Computed values

Task: estimate the r2SCAN+rVV10 result for Be4HgTe5 [P-4m2].
Answer: density 5.90 g/cm³, energy above competing phases 35 meV/atom and cohesive energy 3.25 eV/atom

Q: What does r2SCAN+rVV10 give for NaMoO3 [Pm-3m]?
A: The density is 4.83 g/cm³, the energy above competing phases is 6 meV/atom, the cohesive energy is 5.36 eV/atom and the states at Fermi level is 0.21 per eV per atom.

Q: What does rev-vdW-DF2 give for In2SeS [P3m1]?
A: The density is 4.32 g/cm³ and the energy above competing phases is 113 meV/atom.

Task: estimate the DFT-r2SCAN result for MnN4 [I41/amd].
Answer: density 2.58 g/cm³, energy above competing phases 339 meV/atom, cohesive energy 4.37 eV/atom and states at Fermi level 0.21 per eV per atom

Q: What does DFT-r2SCAN give for Ir5Fe3 [Cmmm]?
A: The density is 17.25 g/cm³, the energy above competing phases is 42 meV/atom, the cohesive energy is 6.32 eV/atom and the states at Fermi level is 0.82 per eV per atom.

Task: estimate the r2SCAN+U result for WCu3Ac4O12 [R-3c].
Answer: density 9.28 g/cm³ and energy above competing phases 47 meV/atom

Task: estimate the DFT-r2SCAN result for Cu3Fe3Ga2Te8 [P-4].
Answer: density 5.79 g/cm³, energy above competing phases 71 meV/atom, cohesive energy 3.27 eV/atom and states at Fermi level 0.46 per eV per atom

Task: estimate the DFT-r2SCAN result for MoSi62N [R3m].
Answer: density 2.43 g/cm³, energy above competing phases 99 meV/atom and cohesive energy 4.64 eV/atom